Relaxed structures from a DFT study of a Si vacancy near the interface of nitrided SiO2 on the polar faces of 4H-SiC

They can include metastable forms and reference structures, such as a clean host or a free molecule. Learned potentials proposed many of the starting structures, and made any amorphous part.

A periodic cell (C166H6N26O124Si243), relaxed in HSE06:
565
Lattice="10.6704 11.089 0 -11.524 11.089 0 -0.4669 -0.38 26.8402" pbc="T T T"
C -3.537 11.798 0.568
C 7.561 11.797 0.564
C 3.289 7.301 0.705
C 0.202 7.956 0.685
C -9.492 13.158 0.734
C 1.602 13.16 0.733
C 2.857 18.391 0.717
C -0.224 19.042 0.709
C -0.969 2.947 0.818
C -4.766 6.527 0.767
C -1.397 14.037 0.827
C -5.187 17.613 0.774
C 1.214 5.068 0.881
N -2.729 8.799 0.912
N 8.376 8.796 0.924
N -5.697 9.577 0.905
N 5.406 9.576 0.898
N -0.555 10.982 0.922
N 10.545 10.978 0.931
C 0.783 16.159 0.895
N -1.855 5.834 1.025
N -8.649 10.258 0.977
N 2.449 10.261 0.964
N -6.518 12.474 0.96
N 4.577 12.476 0.952
N -4.429 14.704 1.006
N 6.661 14.706 0.99
N -7.329 15.381 1.004
N 3.76 15.384 1.002
N -2.277 16.921 1.043
Si -6.076 7.865 1.313
Si 5.027 7.864 1.307
Si 1.99 8.561 1.344
Si -1.055 9.299 1.311
Si -3.999 10.018 1.284
Si 7.104 10.017 1.283
Si -1.797 12.233 1.334
Si 9.302 12.231 1.331
Si -1.476 20.386 1.33
Si 0.765 3.341 1.442
Si -2.328 4.145 1.445
Si 2.945 5.527 1.443
Si -3.057 7.087 1.419
Si -6.962 10.768 1.4
Si 4.138 10.769 1.388
Si -9.946 11.423 1.389
Si 1.149 11.424 1.38
Si -4.844 13 1.381
Si 6.253 13.001 1.371
Si -7.764 13.686 1.393
Si 3.33 13.688 1.388
Si 0.336 14.431 1.45
Si -3.478 18.175 1.433
Si 1.561 19.65 1.364
Si -0.164 6.262 1.474
Si -2.749 15.234 1.463
Si -5.682 15.874 1.466
Si 5.409 15.876 1.455
Si 2.513 16.617 1.454
Si -0.59 17.349 1.5
C -6.112 7.786 3.224
C 4.993 7.784 3.217
C 1.989 8.51 3.238
C -0.977 9.253 3.221
C -3.976 10.042 3.209
C 7.129 10.04 3.208
C -1.845 12.234 3.235
C 9.255 12.232 3.232
C -1.396 20.34 3.242
C 0.742 3.347 3.306
C -2.276 4.097 3.306
C 2.881 5.578 3.308
C -0.125 6.306 3.319
C -3.127 7.069 3.29
C -6.963 10.747 3.285
C 4.14 10.744 3.27
C -9.947 11.482 3.277
C 1.148 11.48 3.267
C -4.82 12.956 3.273
C 6.282 12.955 3.26
C -7.815 13.69 3.284
C 3.283 13.691 3.28
C 0.317 14.433 3.315
C -2.695 15.186 3.327
C -5.67 15.925 3.33
C 5.422 15.928 3.318
C 2.449 16.666 3.32
C -0.549 17.389 3.349
C -3.545 18.157 3.305
C 1.559 19.601 3.263
Si 0.297 1.616 3.9
Si 2.452 3.843 3.923
Si -0.562 4.581 3.912
Si -3.548 5.341 3.927
Si 4.582 6.076 3.919
Si 1.586 6.8 3.911
Si -1.416 7.553 3.907
Si -4.406 8.31 3.876
Si 6.697 8.309 3.879
Si -7.395 9.019 3.893
Si 3.707 9.016 3.876
Si 0.717 9.75 3.882
Si -2.266 10.498 3.861
Si 8.838 10.497 3.868
Si -5.256 11.24 3.907
Si 5.848 11.239 3.895
Si -8.243 11.974 3.925
Si 2.857 11.969 3.907
Si -0.131 12.704 3.902
Si -3.123 13.452 3.913
Si 7.979 13.45 3.903
Si -6.107 14.189 3.929
Si 4.997 14.188 3.912
Si 2.024 14.929 3.932
Si -0.979 15.66 3.945
Si -3.969 16.428 3.945
Si 4.15 17.164 3.923
Si 1.16 17.891 3.938
Si -1.835 18.642 3.934
Si 0.294 20.849 3.912
C 0.296 1.627 5.787
C 2.44 3.854 5.8
C -0.571 4.601 5.774
C -3.552 5.339 5.803
C 4.581 6.077 5.801
C 1.582 6.806 5.797
C -1.422 7.557 5.788
C -4.412 8.296 5.78
C 6.696 8.293 5.784
C -7.395 9.019 5.8
C 3.709 9.014 5.78
C 0.721 9.747 5.778
C -2.272 10.493 5.764
C 8.838 10.489 5.772
C -5.264 11.238 5.809
C 5.849 11.234 5.792
C -8.242 11.984 5.823
C 2.861 11.971 5.798
C -0.132 12.706 5.791
C 7.988 13.446 5.796
C -3.122 13.45 5.803
C -6.111 14.194 5.824
C 5.005 14.19 5.798
C 2.018 14.934 5.814
C -0.977 15.668 5.822
C -3.968 16.425 5.822
C 4.146 17.164 5.806
C 1.158 17.901 5.827
C -1.833 18.645 5.821
C 0.302 20.861 5.82
Si 0.712 3.373 6.367
Si -2.274 4.1 6.392
Si 2.875 5.581 6.409
Si -0.14 6.326 6.391
Si -3.127 7.063 6.415
Si -6.11 7.795 6.429
Si 4.995 7.795 6.423
Si 2.004 8.525 6.421
Si -0.988 9.272 6.411
Si -3.979 10.009 6.417
Si 7.131 10.007 6.416
Si -6.974 10.742 6.446
Si 4.141 10.737 6.417
Si 1.151 11.467 6.403
Si -1.842 12.208 6.403
Si 9.27 12.203 6.409
Si -4.83 12.96 6.435
Si 6.282 12.954 6.421
Si 3.301 13.697 6.418
Si 0.307 14.432 6.42
Si -2.694 15.182 6.42
Si -5.675 15.926 6.434
Si 5.419 15.923 6.424
Si 2.445 16.665 6.429
Si -0.556 17.405 6.429
Si -3.543 18.151 6.433
Si -1.402 20.369 6.444
Si -9.945 11.506 6.451
Si -7.826 13.708 6.455
Si 1.577 19.627 6.458
C 0.673 3.42 8.203
C -1.387 1.1 8.294
C -2.29 4.107 8.259
C -5.256 4.829 8.309
C 2.882 5.583 8.281
C -0.149 6.345 8.261
C -3.125 7.057 8.305
C -6.112 7.787 8.317
C 4.999 7.787 8.313
C 2.006 8.523 8.316
C -0.987 9.276 8.303
C -3.985 10.003 8.309
C 7.136 9.999 8.307
C 4.144 10.731 8.312
C 1.156 11.458 8.282
C -1.843 12.199 8.28
C -4.838 12.96 8.322
C 6.288 12.951 8.308
C 3.311 13.697 8.295
C 0.311 14.428 8.301
C -2.698 15.182 8.291
C -5.674 15.923 8.32
C 2.448 16.664 8.306
C -0.558 17.404 8.303
C -3.534 18.144 8.324
C -1.389 20.374 8.345
C -9.097 8.548 8.361
C -6.988 10.74 8.352
C -9.937 11.543 8.357
C -7.842 13.721 8.359
Si -1.027 2.859 8.826
Si 1.151 5.143 8.839
Si -3.972 3.598 8.923
Si -1.834 5.817 8.909
Si -4.829 6.553 8.941
Si 3.292 7.292 8.948
Si 0.287 8.041 8.938
Si -2.693 8.78 8.935
Si 5.43 9.501 8.947
Si -0.546 10.991 8.935
Si -3.548 11.724 8.939
Si 7.579 11.719 8.935
Si 4.58 12.456 8.938
Si 1.614 13.168 8.889
Si -1.432 13.928 8.872
Si -4.396 14.687 8.943
Si 0.738 16.187 8.899
Si -2.253 16.896 8.943
Si -5.244 17.645 8.95
Si 1.916 2.231 8.978
Si 4.144 4.351 8.957
Si -7.814 7.294 8.968
Si -5.695 9.504 8.955
Si 2.434 10.241 8.953
Si -8.712 10.289 9.029
Si -11.588 11.002 9.008
Si -6.554 12.469 8.959
Si 3.716 15.422 8.95
Si -0.133 19.113 8.975
Si -3.098 19.872 8.952
C -0.993 2.825 10.667
C 1.187 5.111 10.692
C 1.636 13.144 10.748
C -1.43 13.912 10.719
C -3.946 3.589 10.811
C -1.815 5.795 10.805
C -4.817 6.539 10.834
C 0.284 8.015 10.843
C -2.69 8.776 10.827
C -5.723 9.484 10.85
C 5.435 9.481 10.845
C -0.527 10.984 10.839
C -3.531 11.712 10.833
C 7.628 11.704 10.826
C -6.525 12.436 10.841
C 4.596 12.445 10.831
C -4.38 14.676 10.835
C 0.747 16.182 10.758
C -2.244 16.877 10.842
C -5.229 17.635 10.843
C -3.08 19.871 10.841
Si 0.822 3.273 10.913
C -7.814 7.267 10.87
C 3.293 7.272 10.851
C 2.437 10.223 10.862
C -7.356 15.432 10.855
C 3.731 15.411 10.857
C -0.141 19.08 10.879
C -8.82 10.296 10.981
C -11.414 10.988 10.958
Si 0.318 14.408 11.145
Si -1.298 1.132 11.428
Si -2.21 4.047 11.388
Si -0.103 6.261 11.442
Si -3.097 7.036 11.418
Si -1.807 12.219 11.438
Si 6.314 12.949 11.429
Si -4.816 12.95 11.444
Si -2.65 15.139 11.442
Si -3.514 18.133 11.44
Si -5.217 4.81 11.47
Si 2.853 5.54 11.463
Si -6.109 7.741 11.494
Si 5 7.747 11.489
Si -9.12 8.473 11.512
Si 1.993 8.488 11.474
Si -0.978 9.272 11.468
Si -3.994 9.993 11.45
Si 7.145 9.993 11.453
Si -7.009 10.726 11.479
Si 4.157 10.718 11.457
Si 1.175 11.473 11.501
Si -7.742 13.699 11.495
Si 3.299 13.677 11.459
Si -5.639 15.91 11.484
Si 2.426 16.618 11.495
Si -0.54 17.342 11.501
Si -1.369 20.354 11.502
C -9.999 11.049 11.684
C 0.88 3.196 12.664
C 0.322 14.392 12.868
C -1.338 1.143 13.309
C -2.148 4.012 13.293
C -3.075 7.03 13.281
C -3.981 9.984 13.333
C 7.128 9.992 13.337
C -6.943 10.674 13.349
C 4.155 10.694 13.347
C -9.911 11.375 13.268
C -1.782 12.234 13.338
C -4.821 12.947 13.308
C 6.289 12.954 13.296
C -3.513 18.127 13.303
C -5.161 4.807 13.382
C 2.843 5.471 13.395
C -0.094 6.199 13.386
C -6.111 7.694 13.414
C 4.981 7.701 13.409
C -9.113 8.43 13.386
C 1.98 8.459 13.359
C -0.974 9.284 13.379
C -7.784 13.666 13.372
C 3.283 13.68 13.365
C -2.607 15.115 13.359
C -5.6 15.898 13.396
C 2.416 16.562 13.431
C -1.405 20.363 13.396
C 1.181 11.483 13.488
C -0.542 17.311 13.454
Si 0.424 1.754 13.719
Si -0.3 4.296 13.72
Si 2.259 3.682 13.79
Si -2.65 2.334 13.896
Si -3.388 5.296 13.891
Si -1.393 7.538 13.93
Si -7.4 8.946 13.932
Si 3.696 8.962 13.917
Si -2.29 10.528 13.942
Si 8.824 10.532 13.935
Si -5.261 11.224 13.937
Si 5.849 11.235 13.936
Si -8.187 11.928 13.928
Si -0.053 12.903 13.891
Si -3.103 13.421 13.923
Si 1.802 14.797 13.881
Si -0.786 15.443 13.898
Si -3.844 16.399 13.924
Si -6.521 5.933 14.048
Si 4.564 5.935 14.044
Si -4.377 8.233 13.958
Si 6.712 8.247 13.965
Si -10.368 9.68 14.047
Si 2.926 11.957 13.998
Si -6.072 14.189 13.995
Si 5.022 14.194 13.979
Si -1.838 18.641 13.964
Si 1.585 6.694 14.057
Si 0.731 9.716 14.057
Si 1.156 17.783 14.096
C 0.773 3.221 15.001
C 0.325 14.361 15.181
H -4.352 8.226 15.438
H 6.722 8.246 15.445
O -2.676 2.183 15.536
O -3.09 5.399 15.502
O 3.497 8.918 15.538
O -3.549 16.524 15.536
N -1.553 7.724 15.645
O -7.598 8.914 15.554
O -2.57 10.716 15.572
O 8.572 10.735 15.566
O -7.929 12.026 15.568
O 3.234 12.042 15.62
O -3.142 13.256 15.56
O 4.55 5.644 15.683
N -5.247 11.48 15.676
N 5.897 11.495 15.676
N 4.969 14.176 15.741
O 4.144 16.742 15.687
N -2.008 18.845 15.674
N 1.647 6.761 15.838
N 0.751 9.395 15.8
N -6.156 14.163 15.753
N 0.318 20.5 15.801
N 1.218 17.865 15.873
H 0.705 3.212 16.085
Si -3.625 11.825 16.182
Si 7.519 11.844 16.172
Si -8.961 8.424 16.286
Si 2.143 8.404 16.267
Si -6.515 12.521 16.259
Si 4.649 12.541 16.281
H 0.311 14.332 16.269
Si -2.064 6.263 16.404
Si -2.522 17.39 16.436
O -0.694 5.391 16.679
Si -0.598 8.734 16.68
Si -6.51 15.56 16.729
Si 4.606 15.564 16.725
O -1.151 16.518 16.708
Si -1.035 19.85 16.692
Si 0.638 6.221 17.164
Si 0.193 17.334 17.188
O -4.957 5.162 17.701
O -2.84 6.718 17.718
O 0.045 7.643 17.704
O -5.401 16.251 17.704
O -0.387 18.763 17.721
O 2.595 8.389 17.796
O -8.523 8.454 17.816
O -1.291 9.661 17.81
O -3.632 11.944 17.759
O 7.509 11.96 17.752
O -7.597 14.999 17.836
O 3.515 15.001 17.828
O -3.297 17.838 17.75
O -1.738 20.766 17.823
O -6.683 12.56 17.873
O 4.492 12.592 17.897
Si -4.189 6.332 18.503
Si -4.645 17.419 18.52
O 1.177 5.634 18.602
O 0.734 16.74 18.619
O -5.089 7.669 18.678
O 5.965 7.657 18.692
Si -7.54 13.649 18.743
Si 3.574 13.653 18.739
O 0.295 0.629 18.821
O -0.163 11.737 18.82
O 2.088 13.052 18.922
O -9.028 13.077 18.975
Si -1.08 10.448 19.201
Si 7.205 11.46 19.248
Si -1.503 21.545 19.214
Si 2.466 8.839 19.324
O -5.084 10.329 19.308
O 6.043 10.324 19.284
O 2.05 10.4 19.326
Si -3.904 11.445 19.259
Si -8.623 8.85 19.36
O -9.001 10.421 19.423
Si 1.29 11.813 19.538
Si -9.802 11.82 19.583
Si -5.548 8.819 19.724
Si 5.536 8.834 19.72
O -2.534 10.78 19.744
O 8.58 10.827 19.766
O -3.636 5.801 19.917
O -4.082 16.886 19.931
Si 0.695 6.36 20.014
O -7.137 8.731 19.965
O 3.945 8.784 19.955
Si 0.254 17.465 20.032
O -0.94 6.186 20.116
O 1.435 7.824 20.066
O -4.087 12.787 20.134
O 6.987 12.797 20.122
O -1.382 17.294 20.124
O 1.005 18.923 20.085
O -6.895 13.838 20.205
O 4.173 13.85 20.218
O -0.376 9.816 20.558
O -0.805 20.902 20.568
Si -2.28 5.493 20.742
Si -2.717 16.589 20.749
O -2.172 3.865 20.843
O -2.596 14.961 20.845
O -4.866 8.458 21.133
O 6.199 8.465 21.137
O 1.009 11.946 21.141
O -10.128 11.964 21.175
Si -3.186 2.689 21.321
Si -3.604 13.781 21.327
O 1.203 5.664 21.392
O 0.756 16.762 21.407
Si -6.396 13.686 21.731
Si 4.693 13.69 21.736
Si -10.897 10.682 21.836
Si 0.213 10.689 21.817
O -4.98 14.462 21.866
O 6.112 14.462 21.867
O -2.525 6.091 22.215
O -3.471 10.416 22.161
O 7.608 10.409 22.154
O -6.076 12.157 22.173
O 5.013 12.159 22.174
O -2.953 17.183 22.224
O -2.466 1.825 22.49
Si -4.47 9.202 22.492
Si 6.606 9.201 22.497
O -2.888 12.927 22.504
O -7.53 14.206 22.742
O -0.581 0.049 22.779
O -9.84 9.928 22.806
O 1.256 9.933 22.802
O -0.99 11.17 22.757
O 3.566 14.208 22.754
Si 1.299 5.776 22.996
Si -2.547 11.424 23.005
Si 8.533 11.412 23.001
Si 0.864 16.87 23.01
O -5.753 9.808 23.256
O 5.333 9.814 23.271
O -3.737 8.144 23.419
O 7.34 8.14 23.419
O 1.848 4.366 23.526
Si -3.359 6.591 23.482
O 2.341 6.917 23.459
Si -6.226 11.317 23.546
O 1.415 15.457 23.53
Si -3.787 17.682 23.491
O 1.909 18.007 23.47
Si 4.862 11.325 23.552
O -4.697 5.704 23.685
O -0.087 6.106 23.748
O -5.116 16.782 23.695
O -0.517 17.201 23.769
O -7.786 11.294 23.879
O 3.302 11.303 23.885
Si 3.195 3.659 24.027
Si 2.764 14.753 24.034
Si -9.061 10.364 24.164
Si 2.031 10.367 24.163
O -2.894 11.11 24.572
O 8.181 11.1 24.567
O -6.518 7.321 24.688
O 4.584 7.314 24.684
O 4.203 4.678 24.774
Si -5.806 5.87 24.836
Si 5.294 5.863 24.841
O -2.451 6.529 24.797
Si -8.111 7.528 24.807
Si 2.99 7.527 24.796
O -5.374 11.945 24.793
O 5.713 11.959 24.796
O 3.771 15.776 24.777
O -2.879 17.637 24.807
O -8.544 9.058 24.936
O 2.554 9.057 24.927
Si -0.967 6.049 25.104
O -10.004 11.235 25.136
O 1.086 11.237 25.134
O -8.87 13.631 25.066
O 2.222 13.635 25.072
Si -1.4 17.144 25.122
O -0.043 2.172 25.234
O -0.475 13.268 25.237
O -2.814 2.36 25.364
O -3.246 13.453 25.373
O -1.117 4.473 25.488
Si -3.914 11.953 25.526
Si 7.177 11.954 25.524
O -1.556 15.568 25.499
Si 1.436 1.664 25.694
Si 1.002 12.756 25.695
Si -1.357 2.913 25.842
Si -1.789 14.007 25.85
O 2.547 6.722 26.141
O -0.3 7.148 26.133
O -4.998 5.885 26.227
O -5.424 16.966 26.234
O 2.115 17.814 26.153
O -0.729 18.236 26.157
H 0.791 4.691 26.632
H 0.354 15.788 26.646
